Calculated properties

Crystal; Theory; Remark; Result
the reaction SiI3OH* → SiI2OH* + I* on Si-terminated hexagonal MoSi2(10-11); harmonic transition-state theory on r2SCAN+rVV10//rev-vdW-DF2; the same calculation in rev-vdW-DF2 missed its lab check on barriers; "200 °C forward rate constant, log10(k/s⁻¹) 4.9; 300 °C forward rate constant, log10(k/s⁻¹) 6.2; 400 °C forward rate constant, log10(k/s⁻¹) 7.1; common logarithm of the reaction probability per molecule striking the surface from the gas at 300 °C -5.0"
reaction Rh(CH2CHCH2)* → Rh* + CH2CHCH2* on Al/Rh-terminated RhAl(110); harmonic transition-state theory on optB88-vdW//rev-vdW-DF2; "the same calculation in rev-vdW-DF2 missed its lab check on barriers; DFT didn't follow the whole path"; "200 °C forward rate constant, log10(k/s⁻¹) 2.6; 300 °C forward rate constant, log10(k/s⁻¹) 4.4; 400 °C forward rate constant, log10(k/s⁻¹) 5.7; log10(k_rev/s⁻¹) at 300 °C, per site at unit coverages 7.2"